Ca3GaAlSi2 (Imm2) was studied in r2SCAN, where its interband part of Im ε(ω) at a photon energy of 3 eV equals 13 and its interband part of Im ε(ω) at a photon energy of 5 eV equals 6.7.

ZnZr2Sc (P4mm) was studied in r2SCAN, where its interband part of Im ε(ω) at a photon energy of 0.5 eV equals 79, its interband part of Im ε(ω) at a photon energy of 0.75 eV equals 48, its interband part of Im ε(ω) at a photon energy of 1 eV equals 40, its interband part of Im ε(ω) at a photon energy of 1.25 eV equals 27, its interband part of Im ε(ω) at a photon energy of 1.5 eV equals 24 and its interband part of Im ε(ω) at a photon energy of 2 eV equals 19.

Within r2SCAN, NbAlB (Cmcm) is found to have an interband part of Im ε(ω) at a photon energy of 3 eV of 22 and an interband part of Im ε(ω) at a photon energy of 5 eV of 15.

Within r2SCAN+rVV10, ZrSb (P6_3/mmc) is found to have an interband part of Im ε(ω) at a photon energy of 0.5 eV of 45, an interband part of Im ε(ω) at a photon energy of 0.75 eV of 39, an interband part of Im ε(ω) at a photon energy of 1 eV of 36, an interband part of Im ε(ω) at a photon energy of 1.25 eV of 30, an interband part of Im ε(ω) at a photon energy of 1.5 eV of 22 and an interband part of Im ε(ω) at a photon energy of 2 eV of 13.

Within r2SCAN, AlMg2La3 (P-3m1) is found to have an interband part of Im ε(ω) at a photon energy of 3 eV of 12 and an interband part of Im ε(ω) at a photon energy of 5 eV of 3.6.

GaNb2C MAX phase (P6_3/mmc) was studied in r2SCAN, where its interband part of Im ε(ω) at a photon energy of 3 eV equals 24 and its interband part of Im ε(ω) at a photon energy of 5 eV equals 13.

AlZn2PtY (Imm2) was studied in r2SCAN, where its interband part of Im ε(ω) at a photon energy of 3 eV equals 12 and its interband part of Im ε(ω) at a photon energy of 5 eV equals 7.4.

Within r2SCAN, Ca2In7Sn2 (C2/m) is found to have an interband part of Im ε(ω) at a photon energy of 0.5 eV of 166, an interband part of Im ε(ω) at a photon energy of 0.75 eV of 105, an interband part of Im ε(ω) at a photon energy of 1 eV of 70, an interband part of Im ε(ω) at a photon energy of 1.25 eV of 48, an interband part of Im ε(ω) at a photon energy of 1.5 eV of 34 and an interband part of Im ε(ω) at a photon energy of 2 eV of 20.

Within r2SCAN, GaZrH (Pnma) is found to have an interband part of Im ε(ω) at a photon energy of 0.5 eV of 60, an interband part of Im ε(ω) at a photon energy of 0.75 eV of 47, an interband part of Im ε(ω) at a photon energy of 1 eV of 35, an interband part of Im ε(ω) at a photon energy of 1.25 eV of 29, an interband part of Im ε(ω) at a photon energy of 1.5 eV of 25 and an interband part of Im ε(ω) at a photon energy of 2 eV of 20.

Within r2SCAN, GaCuLa2 (Pmmn) is found to have an interband part of Im ε(ω) at a photon energy of 0.5 eV of 49, an interband part of Im ε(ω) at a photon energy of 0.75 eV of 48, an interband part of Im ε(ω) at a photon energy of 1 eV of 42, an interband part of Im ε(ω) at a photon energy of 1.25 eV of 39, an interband part of Im ε(ω) at a photon energy of 1.5 eV of 38 and an interband part of Im ε(ω) at a photon energy of 2 eV of 23.

Within r2SCAN, Sc4AsTe3 (I4/mmm) is found to have an interband part of Im ε(ω) at a photon energy of 3 eV of 8.0 and an interband part of Im ε(ω) at a photon energy of 5 eV of 8.2.

Within r2SCAN, RuNdSi2 (P2_1/m) is found to have an interband part of Im ε(ω) at a photon energy of 3 eV of 14 and an interband part of Im ε(ω) at a photon energy of 5 eV of 9.6.

Sn2LiSbTe4 (P2/m) was studied in r2SCAN+rVV10, where its interband part of Im ε(ω) at a photon energy of 0.5 eV equals 35, its interband part of Im ε(ω) at a photon energy of 0.75 eV equals 44, its interband part of Im ε(ω) at a photon energy of 1 eV equals 66, its interband part of Im ε(ω) at a photon energy of 1.25 eV equals 58, its interband part of Im ε(ω) at a photon energy of 1.5 eV equals 45 and its interband part of Im ε(ω) at a photon energy of 2 eV equals 26.

CuBaAs2 (Fmm2) was studied in r2SCAN, where its interband part of Im ε(ω) at a photon energy of 0.5 eV equals 21, its interband part of Im ε(ω) at a photon energy of 0.75 eV equals 13, its interband part of Im ε(ω) at a photon energy of 1 eV equals 10, its interband part of Im ε(ω) at a photon energy of 1.25 eV equals 8.7, its interband part of Im ε(ω) at a photon energy of 1.5 eV equals 7.7 and its interband part of Im ε(ω) at a photon energy of 2 eV equals 3.8.

Within r2SCAN+rVV10, SnGaTlSe3 (Cmcm) is found to have an interband part of Im ε(ω) at a photon energy of 3 eV of 12 and an interband part of Im ε(ω) at a photon energy of 5 eV of 8.2.

Within r2SCAN, Nb14MoGa (P4/mmm) is found to have an interband part of Im ε(ω) at a photon energy of 3 eV of 18 and an interband part of Im ε(ω) at a photon energy of 5 eV of 17.

Rh6MgGe4 (P-6m2) was studied in r2SCAN, where its interband part of Im ε(ω) at a photon energy of 0.5 eV equals 43, its interband part of Im ε(ω) at a photon energy of 0.75 eV equals 33, its interband part of Im ε(ω) at a photon energy of 1 eV equals 30, its interband part of Im ε(ω) at a photon energy of 1.25 eV equals 31, its interband part of Im ε(ω) at a photon energy of 1.5 eV equals 28 and its interband part of Im ε(ω) at a photon energy of 2 eV equals 17.

Within r2SCAN, Pd9Au2Sn (P4/mmm) is found to have an interband part of Im ε(ω) at a photon energy of 3 eV of 10 and an interband part of Im ε(ω) at a photon energy of 5 eV of 5.4.

Within r2SCAN, Hf2Sc3YN6 (C2/m) is found to have an interband part of Im ε(ω) at a photon energy of 0.5 eV of 9.8, an interband part of Im ε(ω) at a photon energy of 0.75 eV of 3.3, an interband part of Im ε(ω) at a photon energy of 1 eV of 1.3, an interband part of Im ε(ω) at a photon energy of 1.25 eV of 0.70, an interband part of Im ε(ω) at a photon energy of 1.5 eV of 0.37 and an interband part of Im ε(ω) at a photon energy of 2 eV of 0.18.

Within r2SCAN, Pt6Pd2LaCaB2 (P6/mmm) is found to have an interband part of Im ε(ω) at a photon energy of 0.5 eV of 53, an interband part of Im ε(ω) at a photon energy of 0.75 eV of 51, an interband part of Im ε(ω) at a photon energy of 1 eV of 37, an interband part of Im ε(ω) at a photon energy of 1.25 eV of 39, an interband part of Im ε(ω) at a photon energy of 1.5 eV of 32 and an interband part of Im ε(ω) at a photon energy of 2 eV of 22.

Pd8PtGe2 (C2/m) was studied in r2SCAN, where its interband part of Im ε(ω) at a photon energy of 0.5 eV equals 113, its interband part of Im ε(ω) at a photon energy of 0.75 eV equals 65, its interband part of Im ε(ω) at a photon energy of 1 eV equals 47, its interband part of Im ε(ω) at a photon energy of 1.25 eV equals 34, its interband part of Im ε(ω) at a photon energy of 1.5 eV equals 26 and its interband part of Im ε(ω) at a photon energy of 2 eV equals 18.

Within r2SCAN, BaMgPt2Ga (I-4m2) is found to have an interband part of Im ε(ω) at a photon energy of 0.5 eV of 42, an interband part of Im ε(ω) at a photon energy of 0.75 eV of 38, an interband part of Im ε(ω) at a photon energy of 1 eV of 36, an interband part of Im ε(ω) at a photon energy of 1.25 eV of 27, an interband part of Im ε(ω) at a photon energy of 1.5 eV of 21 and an interband part of Im ε(ω) at a photon energy of 2 eV of 12.

Al2InSc3 (P4/mmm) was studied in r2SCAN, where its interband part of Im ε(ω) at a photon energy of 0.5 eV equals 50, its interband part of Im ε(ω) at a photon energy of 0.75 eV equals 35, its interband part of Im ε(ω) at a photon energy of 1 eV equals 27, its interband part of Im ε(ω) at a photon energy of 1.25 eV equals 18, its interband part of Im ε(ω) at a photon energy of 1.5 eV equals 20 and its interband part of Im ε(ω) at a photon energy of 2 eV equals 16.

Within r2SCAN, BaCaZn3 (Cmcm) is found to have an interband part of Im ε(ω) at a photon energy of 3 eV of 3.2 and an interband part of Im ε(ω) at a photon energy of 5 eV of 3.6.

Within r2SCAN, V2P (Pnma) is found to have an interband part of Im ε(ω) at a photon energy of 0.5 eV of 98, an interband part of Im ε(ω) at a photon energy of 0.75 eV of 61, an interband part of Im ε(ω) at a photon energy of 1 eV of 46, an interband part of Im ε(ω) at a photon energy of 1.25 eV of 33, an interband part of Im ε(ω) at a photon energy of 1.5 eV of 28 and an interband part of Im ε(ω) at a photon energy of 2 eV of 23.

Cu6Zr2Mg (P6/mmm) was studied in r2SCAN, where its interband part of Im ε(ω) at a photon energy of 3 eV equals 12 and its interband part of Im ε(ω) at a photon energy of 5 eV equals 6.9.

SnLaSb2 (P4/mmm) was studied in r2SCAN+rVV10, where its interband part of Im ε(ω) at a photon energy of 0.5 eV equals 91, its interband part of Im ε(ω) at a photon energy of 0.75 eV equals 61, its interband part of Im ε(ω) at a photon energy of 1 eV equals 36, its interband part of Im ε(ω) at a photon energy of 1.25 eV equals 25, its interband part of Im ε(ω) at a photon energy of 1.5 eV equals 20 and its interband part of Im ε(ω) at a photon energy of 2 eV equals 17.

Within r2SCAN, BiMn2Te (P-6m2) is found to have an interband part of Im ε(ω) at a photon energy of 0.5 eV of 11, an interband part of Im ε(ω) at a photon energy of 0.75 eV of 4.5, an interband part of Im ε(ω) at a photon energy of 1 eV of 6.2, an interband part of Im ε(ω) at a photon energy of 1.25 eV of 13, an interband part of Im ε(ω) at a photon energy of 1.5 eV of 24 and an interband part of Im ε(ω) at a photon energy of 2 eV of 28.

Within r2SCAN, AgCu2Y2 (P4/mbm) is found to have an interband part of Im ε(ω) at a photon energy of 3 eV of 9.3 and an interband part of Im ε(ω) at a photon energy of 5 eV of 5.4.

TaHfBa2S6 (R-3m) was studied in r2SCAN, where its interband part of Im ε(ω) at a photon energy of 3 eV equals 6.5 and its interband part of Im ε(ω) at a photon energy of 5 eV equals 5.9.

Sn2AuMn (P-3m1) was studied in r2SCAN, where its interband part of Im ε(ω) at a photon energy of 0.5 eV equals 75, its interband part of Im ε(ω) at a photon energy of 0.75 eV equals 54, its interband part of Im ε(ω) at a photon energy of 1 eV equals 45, its interband part of Im ε(ω) at a photon energy of 1.25 eV equals 42, its interband part of Im ε(ω) at a photon energy of 1.5 eV equals 43 and its interband part of Im ε(ω) at a photon energy of 2 eV equals 24.

Ga5ZnMg4 (P4/mmm) was studied in r2SCAN, where its interband part of Im ε(ω) at a photon energy of 3 eV equals 15 and its interband part of Im ε(ω) at a photon energy of 5 eV equals 1.5.